Calculated properties

Within r2SCAN+D3(BJ)-ATM+SOC, a nanosheet of Mo₃S₂Se₃Te in Cm, no. 8 (1L nanosheet) is found to have a harmonic mean of the directional hole effective masses of 0.614 m_0. AlSF in P3m1, no. 156 was studied in r2SCAN+D3(BJ), where its harmonic mean of the directional hole effective masses equals 1.944 m_0. Within PBEsol+D3(BJ), ordered K₂SiAs₀.₅P₁.₅ in Cm, no. 8 is found to have a harmonic mean of the directional hole effective masses of 0.766 m_0 and a ΔE_mix vs. Ibam K₂SiP₂ and Ibam K₂SiAs₂ of 1.052 meV per atom. Within TASK, AgHg₂BSe₄ in I4̄, no. 82 is found to have a harmonic mean of the directional hole effective masses of 0.139 m_0. Within DFT-r2SCAN, CsRb₂TaS₂Se₂ in Fmm2, no. 42 is found to have a harmonic mean of the directional hole effective masses of 1.609 m_0, a GH of 7.35 GPa, an aggregate Young's modulus Y (VRH) of 19.12 GPa, a ΔE_mix vs. Fmm2 Rb₃TaS₂Se₂ and Fmm2 Cs₃TaS₂Se₂ of -6.871 meV per atom, a ν (Hill average) of 0.301 and a polycrystalline longitudinal elastic wave velocity vl of 2.527 km/s. Cu₂BiSbS₂F₄ in Amm2, no. 38 was studied in DFT-PBEsol, where its harmonic mean of the directional hole effective masses equals 0.692 m_0 and its maximum phonon frequency at Γ (simulation cell) equals 460.6 cm-1. Ca₃MgS₂O₂ in Cmmm, no. 65 was studied in mBJ, where its harmonic mean of the directional hole effective masses equals 1.326 m_0. Within DFT-PBEsol, ordered Ba₁.₅Sr₀.₅HfSe₄ in Pm, no. 6 is found to have a harmonic mean of the directional hole effective masses of 1.110 m_0. Within WC, CaZnSiGeN₄ in I4̄, no. 82 (remark: doubtful) is found to have a harmonic mean of the directional hole effective masses of 3.959 m_0. Within HSE12, HfZrTi6Pd8In4Sb4 in C2 is found to have a harmonic mean of the directional hole effective masses of 0.712 m_0. SrAl₂Te₄ in P4/nbm, no. 125 was studied in DFT-r2SCAN, where its harmonic mean of the directional hole effective masses equals 0.570 m_0. Within r2SCAN+D3(BJ), a nanosheet of ReSeTe in P1̄, no. 2 (2-layer stack) is found to have a harmonic mean of the directional hole effective masses of 0.901 m_0.